Computed values

Sc-doped 180° (010) domain wall (Sc on the Hf site) in the polar orthorhombic Pca2_1 phase of HfO2, with the tetragonal pattern reversed and the polar layers in register, which is locally Pbca, charge -1, defect at (0, 0, 0) of the non-polar parent's cell, one defect per 53 Å² of wall
functional: LDA on r²SCAN+rVV10 geometries
remark: not checked against measurements; uncorrected for its images' field, which can attract the wall
trapping energy of the defect at the domain wall, positive if attractive: 0.016 eV
unsigned energy difference of the defect between the two domains: 0.000 eV

few-layer WSe2 (5 layers, AbA CaC AcA CbC BcB stacking order), sites lettered from the bottom, anions in capitals
functional: HSE06-D3(BJ) on r²SCAN+rVV10 geometries
remark: not checked against measurements
Δφ (electrostatic potential in vacuum, above minus below): -0.9 mV
out-of-plane polarization P_2D (positive upward): -0.008 pC/m